First-principles data

Calculations on Cr3LaO6 (C2/m, #12) with r2SCAN+U yield a crystal density of 5.10 g/cc and a formation energy with respect to competing phases of 49 meV/atom.